Simulation summary

According to optB88-vdW//rev-vdW-DF2, the surface reaction CH₃NH₂_ads → CH₃_ads + NH₂_ads on RuAl(100), Al termination (remark: the same calculation in rev-vdW-DF2 missed its lab check; the program warned about an electronic state) has an Ea from the adsorbed reactant of 1.73 eV.